Simulation summary

r2SCAN run on hexagonal BaAg6Sn4 (space group P-6m2, No. 187), 119Sn Mössbauer resonance finished: mean isomer shift δ with respect to CaSnO3 or SnO2 = 2.10 mm/s
HSE06 run on monoclinic C11H11NO2 (space group P21/m, No. 11) finished: calculated bandgap = 3.9 eV
r²SCAN+rVV10 run on Rb3UPu3S8 (space group R-3m) finished: enthalpy of formation = -1.9 eV atom⁻¹
r²SCAN+rVV10 run on monoclinic Tl3TeBr7 (space group Cm, No. 8) finished: average Bader volume of Tl = 32.9 Å^3, average Bader volume of Te = 19.8 Å^3, average Bader volume of Br = 37.9 Å^3
r2SCAN run on orthorhombic Na2LiZnCl5 (space group Cmc21, No. 36) finished: average QTAIM charge of Na = 0.90 e, average QTAIM charge of Li = 0.91 e, average QTAIM charge of Zn = 1.17 e, average QTAIM charge of Cl = -0.78 e
r²SCAN shifted to the HSE06 gap run on monoclinic Ca2GdOsO6 (space group C2/m, No. 12) finished: calculated E_onset − Eg = 0.52 eV, photon energy at which the direct absorption coefficient reaches 10 μm⁻¹ = 3.05 eV, direct absorption coefficient at 589 nm = 0.00 per μm, ideal solar cell efficiency η (thickness L = 0.5 μm, direct absorption) = 6.4 %
r2SCAN run on rhombohedral Ca2Rh3Sb (space group R-3m, No. 166), 121Sb Mössbauer resonance finished: Sb isomer shift relative to InSb = 2.82 mm/s, nuclear quadrupole coupling constant of antimony = 2.96 mm/s, antimony electric field gradient (Vzz) = -6.74 ×10²¹ V/m², EFG asymmetry (Sb) = 0.00
r²SCAN+rVV10 run on rhombohedral Y3MgIn3Te8 (space group R-3m, No. 166) finished: ε2^inter(3 eV) = 15, ε2^inter(5 eV) = 9.4
r2SCAN run on Ta2RhAu (space group I4/mmm) finished: free-carrier plasma energy without interband screening = 6.02 eV, lowest plasmon excitation energy = 14.22 eV, −ε′/ε″ (633 nm) = 0.35, solar absorptance at zero transmittance = 36 %, fraction of daylight transmitted by a 10-nm-thick film = 20 %, hyperbolic bandwidth = 0.00 eV
r2SCAN run on NbIrZn (space group Cmcm) finished: electronic density of states at the Fermi level N(EF) = 0.46 per eV per atom
r2SCAN run on orthorhombic LiNiNp2S5 (space group Cmc21, No. 36) finished: magnetic polarization J = 0.35 T, spin polarization of the density of states at the Fermi level = 67 %
r2SCAN run on RhPt2Ge4 (space group C2/m) finished: N(EF) including spin-orbit coupling = 0.22 per eV per atom